{"compound": "HfZrTiN3", "space_group": "P-6m2", "method": "r2SCAN meta-GGA", "electron-phonon resistivity at 300 K [μΩ-cm]": 26.3}
{"compound": "SnNiPtLa", "space_group": "R3m, #160", "method": "r2SCAN meta-GGA", "electron-phonon resistivity at 300 K [μΩ-cm]": 24.4}
{"compound": "Ti3MoSi2", "space_group": "P4/mmm", "method": "DFT (PBEsol)", "remark": "doubtful: differences from other cells or methods may come from unequal k-meshes, smearings or other settings", "electron-phonon resistivity at 300 K [μΩ-cm]": 70.7}
{"compound": "Ag3Cu2La", "space_group": "P6/mmm, #191", "method": "DFT (PBEsol)", "electron-phonon resistivity at 300 K [μΩ-cm]": 26.4}